First-principles data

Calculations on BaYb2O4 (Pnma, #62) with DFT-r2SCAN (remark: the magnetic order is undecided) yield a total magnetic moment per atom of 0.3 μB per atom.
Calculations on GdAuZn2 (Fm-3m, #225) with DFT-r2SCAN yield a total magnetic moment per atom of 0.0 μB per atom.
With DFT-r2SCAN, we obtain for Ca2TmCu6Ge6 (Fmmm, #69) (remark: 4f moments left out) a total magnetic moment per atom of 0.0 μB per atom.
Calculations on the (210) surface of Hf2TiO6 (Pbcn) with DFT-r2SCAN yield a surface energy of 1.4 J/m2.
Calculations on Nd2BiN (P4/nmm, #129) with r2SCAN+rVV10 yield a ΔH_f of -1.4 eV atom⁻¹.
Calculations on the (11-20) surface plane of MgScAlO4 (R3m, #160) with HSE06, as a correction to r2SCAN+rVV10 yield an ionization energy I from DFT-HSE06 of 6.65 eV and an EA (HSE06, most stable surface) of 0.50 eV.
With DFT-HSE06, we obtain for Bi3AsTe3S3 (R3m, #160) (remark: without spin-orbit coupling) a calculated energy gap of 0.4 eV.
Calculations on SrGe3 (I4/mmm, #139) with DFT-r2SCAN yield a total magnetic moment per atom of 0.0 μB per atom.